When CuMn₂F₆ (P321) is calculated with r²SCAN, the volume is 12.2 Å³ per atom.
We ran GGA-PBE on MoP₂ (Cmc2₁) and found that its volume is 14.8 Å³ per atom.
We ran r²SCAN+D4 on NH₄P (P2₁/c) and found that its volume is 10.3 Å³ per atom.
When stannite-type Cu₂MnSnS₄ is calculated with r²SCAN, the volume is 20.3 Å³ per atom.